Simulation summary

| Compound | Functional | Remark | Energy required to break the bond at T = 0 K [eV] |
|---|---|---|---|
| gas-phase dissociation InMeBr2 → InMeBr + Br | PBE0-D3(BJ)//ωB97X-D3(BJ) | not checked against measurements | 3.39 |
| the gas-phase dissociation SiH3Ph → SiH2Ph + H | ωB97M-V//ωB97X-D3(BJ) | not checked against measurements | 3.86 |
| gas-phase dissociation GaH(OEt) → GaH + OEt | B2GP-PLYP-D3(BJ)//ωB97X-D3(BJ) | not checked against measurements; a structure keeps a stray imaginary mode | 2.42 |
| gas-phase dissociation InCl(OiPr) → In(OiPr) + Cl | B2GP-PLYP-D3(BJ)//ωB97X-D3(BJ) | not checked against measurements | 1.95 |